compound, space group, method, result
NaSn(BF4)F2, P1, r²SCAN, energy of formation -2.87 eV/atom
rhombohedral Li2TlCrBr6 (lithium thallium chromium bromide), No. 146, r2SCAN+U+rVV10, effective density of valence states at 300 K 4.5e+20 per cm³; distance to the next valence band of its spin 0.60 eV; distance to the valence top of the other spin 0.06 eV
orthorhombic C4H6N4O2, No. 63, r2SCAN+rVV10, hole mass (along a) 1.2 m_e; hole mass (along b) 1.8 m_e; hole mass (along c) 3.1 m_e
tetragonal CaY2Pt3 intermetallic, No. 123, r²SCAN, nearest neighbours (Y–Pt) 2.93 Å; nearest neighbours (Ca–Pt) 3.11 Å
orthorhombic MnCo3 intermetallic, No. 71, r²SCAN, absorption of a small sphere in water (400 to 700 nm) 14 μm²/μm³; absorption of a small sphere in water (700 to 1350 nm) 6.0 μm²/μm³
monoclinic Rb3ThPu2Se6 (rubidium thorium plutonium selenide), No. 12, r2SCAN+rVV10, states at the Fermi level 0.74 per eV per atom
hexagonal CaLaNi6Pd2B2, No. 191, r²SCAN, mean Bader charge (Ca) 1.34 e; mean Bader charge (La) 1.52 e; mean Bader charge (Ni) -0.19 e; mean Bader charge (Pd) -0.58 e; mean Bader charge (B) -0.29 e
monoclinic Y5Pt2O12 (yttrium platinum oxide), No. 12, r²SCAN, mean Bader basin volume (Y) 12.6 Å³; mean Bader basin volume (Pt) 11.8 Å³; mean Bader basin volume (O) 13.8 Å³